Simulation summary

Within B2GP-PLYP-D3(BJ)//ωB97X-D3(BJ), cleavage of the ZrBr$_2$–Br bond in gas-phase ZrBr$_3$ (remark: not checked against measurements) is found to have a BDE at 0 K of 4.64 eV.
cleavage of the CoI$_2$–O bond in gas-phase CoOI$_2$ was studied in ωB97M-V//ωB97X-D3(BJ) (remark: not checked against measurements; a ground state's spin is unsure), where its BDE at 0 K equals 1.62 eV.